First-principles data

According to AM05, the (010) surface of NiCuAl (Cm) (6.8 Å film) has a density of states within about 0.2 eV of the Fermi level of 0.687 states/eV per atom. At the GGA-PBE level, the (110) facet of Cu1 Y1 (Pm-3m, No. 221) (d_slab = 12.3 Å) shows a density of states within about 0.2 eV of the Fermi level of 0.797 states/eV per atom. According to PBE+D3(BJ), TaWMoS6 (Cm) has a density of states within about 0.2 eV of the Fermi level of 0.323 states/eV per atom. At the r2SCAN+rVV10 level, the (10-10) facet of C3 Hf2 Zr1 (P-3m1, No. 164) (d_slab = 11.3 Å) shows a density of states within about 0.2 eV of the Fermi level of 0.467 states/eV per atom. At the WC level, the (10-11) facet of Fe3 Ni2 (R-3m, No. 166) (d_slab = 9.9 Å) shows a density of states within about 0.2 eV of the Fermi level of 1.176 states/eV per atom, a spin polarisation near the Fermi level of -72.70 % and a largest spin moment on one atom of 2.959 μB. According to PBEsol+D3(BJ), the (100) facet of Be2 Ca1 Ge2 (P4/nmm, No. 129) (d_slab = 6.0 Å) has a density of states within about 0.2 eV of the Fermi level of 0.364 states/eV per atom. According to PW91, the (010) facet of ordered Hf0.5Zr0.5N (C2/m, No. 12) (d_slab = 4.8 Å) has a density of states within about 0.2 eV of the Fermi level of 0.663 states/eV per atom. At the GGA-PBE level, a two-dimensional (2D) nanosheet of ordered Zr0.5Ti0.5Se2 (P2/m, No. 10) (1-layer) (remark: doubtful) shows a density of states within about 0.2 eV of the Fermi level of 0.169 states/eV per atom. According to RPBE, the (11-20) facet of Ag1 Ru1 (P-6m2, No. 187) (d_slab = 6.7 Å) has a density of states within about 0.2 eV of the Fermi level of 0.992 states/eV per atom. According to r²SCAN, the (110) facet of C1 N3 Ti4 (P4/mmm, No. 123) (d_slab = 4.2 Å) has a density of states within about 0.2 eV of the Fermi level of 0.467 states/eV per atom. At the WC level, Ge1 Si1 W1 (Cmcm, No. 63) shows a density of states within about 0.2 eV of the Fermi level of 0.160 states/eV per atom. According to DFT-LDA, a sheet of CuSnO2 (P4mm) (3 layers) (remark: doubtful) has a density of states within about 0.2 eV of the Fermi level of 0.376 states/eV per atom. At the r²SCAN level, the (11-20) facet of C1 N3 Nb2 Ta2 (P3m1, No. 156) (d_slab = 6.0 Å) shows a density of states within about 0.2 eV of the Fermi level of 0.515 states/eV per atom. According to GGA-PBEsol, the (010) facet of C4 Hf1 Nb1 Ta2 (C2/m, No. 12) (d_slab = 7.9 Å) has a density of states within about 0.2 eV of the Fermi level of 0.361 states/eV per atom. According to r2SCAN+rVV10, Hf2ZrSe4Te2 (C2/m) has a density of states within about 0.2 eV of the Fermi level of 0.097 states/eV per atom. At the GGA-PBE level, the (100) facet of orthorhombic nickel monogermanide (Pnma, No. 62) (d_slab = 5.3 Å) shows a density of states within about 0.2 eV of the Fermi level of 0.522 states/eV per atom. According to r²SCAN, the (11-20) facet of WC-type tantalum mononitride (d_slab = 10.2 Å) has a density of states within about 0.2 eV of the Fermi level of 0.407 states/eV per atom. According to GGA-PBE, the (100) facet of Co2 Fe3 Ni1 (Cmmm, No. 65) (d_slab = 5.8 Å) has a density of states within about 0.2 eV of the Fermi level of 0.954 states/eV per atom, a spin polarisation near the Fermi level of -65.04 % and a largest spin moment on one atom of 2.942 μB. According to DFT-LDA, the (001) facet of Al2 Ga1 (I4/mmm, No. 139) (d_slab = 17.6 Å) has a density of states within about 0.2 eV of the Fermi level of 0.402 states/eV per atom. At the GGA-PBEsol level, a (001) film of FeB (about 7 Å thick, with P for the outermost B) shows a density of states within about 0.2 eV of the Fermi level of 0.637 states/eV per atom, a spin polarisation near the Fermi level of -38.24 % and a largest spin moment on one atom of 1.448 μB. At the GGA-PBEsol level, the (110) facet of L10 NiPt (d_slab = 9.5 Å) shows a density of states within about 0.2 eV of the Fermi level of 1.610 states/eV per atom, a spin polarisation near the Fermi level of -48.13 % and a largest spin moment on one atom of 0.749 μB. According to GGA-PBEsol, the (010) facet of O4 Ru1 Ti1 (Cmmm, No. 65) (d_slab = 6.6 Å) has a density of states within about 0.2 eV of the Fermi level of 0.693 states/eV per atom, a spin polarisation near the Fermi level of -4.24 % and a largest spin moment on one atom of 0.630 μB. According to PBEsol+D3(BJ), a (111) film of LiZn (about 11 Å thick, with Cd for the outermost Li) has a density of states within about 0.2 eV of the Fermi level of 0.373 states/eV per atom. According to r²SCAN, Hf1 Mo1 N2 (P-6m2, No. 187) has a density of states within about 0.2 eV of the Fermi level of 0.242 states/eV per atom and a mean Fermi velocity of 2.271 10⁵ m/s.